DFT results

Compound; Space group; Method; Remark; Enthalpy of mixing ΔH_mix from the R-3m end members Fr3K2AgSb2 and Fr3K2AgP2 [meV/atom]
AgK2Fr3SbP; R3m; CAM-B3LYP; doubtful: it includes the strain energy of another functional's geometry; 1.795